| Compound | Symmetry | Case | Functional | Typical distance from Zr to the nearest Zr [Å] | Typical distance from Zr to the nearest Al [Å] | Typical distance from Al to the nearest Al [Å] |
|---|---|---|---|---|---|---|
| Al (aluminum) | Fm-3m, no. 225 | zirconium atoms randomly occupying aluminum lattice sites, concentration of 12.0 per 100 host sites | PBEsol | 3.04 | 2.83 | 2.80 |